DFT results

Formula & Space group & Method & Remark & ΔEf [eV/atom] & measured \\
\hline
tetragonal zinc(II) oxide & I4/m, #87 & PBEsol & - & -1.4 & ZnO (zincite, P63mc): formation enthalpy = -348.28 kJ/mol (298 K) \\
monoclinic Ag4Si2SeSTe4 & Cm, #8 & PBEsol & - & -0.1 & - \\
orthorhombic Bi2GeO5 & Cmc2_1, #36 & MACE-MPA-0+D3(BJ) (machine-learned potential) & - & -1.7 & - \\
SnGe2Te3 & P21/m & MACE-MPA-0 (machine-learned potential) & - & -0.1 & - \\
YPt2Pd3 & R-3m & r2SCAN+SOC & doubtful: it includes the strain energy of another functional's geometry & -0.6 & - \\
Ti3W3Al2 & R32 & optB88-vdW & doubtful: it includes the strain energy of another functional's geometry & -0.1 & - \\
tetragonal Nb5WMn4 & P4/mmm, #123 & r2SCAN & doubtful: the reference from which the result counts may be unsound & 0.0 & - \\
trigonal ordered AlP0.25As0.75 & P3m1, #156 & r2SCAN & - & -0.7 & - \\
orthorhombic ordered Ta0.25Nb0.75W & Pmmm, #47 & MACE-MPA-0 (machine-learned potential) & - & -0.1 & - \\
Sr6LiMgIn4 & C2/m & MACE-MPA-0 (machine-learned potential) & - & -0.3 & - \\
orthorhombic Ba8Te2SeSI4 & Immm, #71 & LDA & doubtful: it includes the strain energy of another functional's geometry & -1.9 & - \\
trigonal HfSTe & P3m1, #156 & optB86b-vdW & doubtful: it includes the strain energy of another functional's geometry & -1.3 & - \\